| Crystal | Space group | System | Theory | Calculated band gap [eV] |
|---|---|---|---|---|
| Ba2TiSnO6 | P4/mmm | +1% biaxial strain in the (001) plane | r²SCANh | 3.0 |
| CaZrPt$_{2}$Pb | Cmmm | at p = 2 GPa | DFT (PBEsol) | 0.0 |
| SnGe$_{2}$SiO$_{8}$ | Cmmm | -1.5% [100] uniaxial strain | HSE06@PBE | 3.8 |
| Ca2WMoO8 | C2 | -3.6% uniaxial strain along [010] | PBE0@PBE | 5.8 |